First-principles data

compound  space group  case  method  result
NbS  I4_1md  -  DFT (PBEsol)  logarithmic average phonon frequency ω_log 22.7 meV; defect-free London length λL 51 nm; ξ0 (clean limit) 78 nm; superconducting gap anisotropy on the Fermi surface 72 %; electron–phonon coupling constant times mean square phonon energy 488 meV²
La2Cu2I  P6_3/mmc  -  DFT (r2SCAN)  electrical resistivity due to phonon scattering at 300 K in the direction of highest conductivity, calculated with r²SCAN 61.53 μΩ·cm; resistivity anisotropy ρ_max/ρ_min (r2SCAN) 25.73; phonon-limited resistivity at 77 K from the Ziman formula (r2SCAN) 19.97 μΩ·cm; r2SCAN relative temperature coefficient of the electron-phonon resistivity, d(ln ρ)/dT, at 300 K 0.342 % per K; r2SCAN Drude scattering time τ at 300 K 7.6 fs; r2SCAN plasma frequency 2.66 eV
chalcopyrite CaGeN2  -  wavelength: 1064  crystal optics for second-harmonic generation (r2SCAN's bands, shifted to HSE06's gap)  birefringence Δn at 1064 nm 0.068; shortest phase-matched second-harmonic wavelength 529 nm
ZnNbVO6  Cm  -  r2SCAN+rVV10  net magnetization 0.00 μB/atom
Ca2MgIn3  P3m1  -  DFT (PBEsol)  V/N 26.4 Å³ per atom
NaBi2Cl3  P6/mmm  -  DFT (r2SCAN)  V/N 27.2 Å³ per atom
AlGeSe  P-3m1  -  HSE06+D3  net magnetization 0.00 μB/atom
LiPtAl2  Fm-3m  -  DFT (r2SCAN)  heat of formation -0.89 eV per atom
Pd3W4Se4S10  C2  -  optB86b-vdW  V/N 20.2 Å³ per atom
NaSr2Sn3  Cmcm  -  r2SCAN+rVV10  V/N 33.3 Å³ per atom
Ti2TaB4  Imm2  -  DFT (r2SCAN)  V/N 9.9 Å³ per atom
LaMg2I7  C2/m  -  DFT (r2SCAN)  electron effective mass m* 1.37 mₑ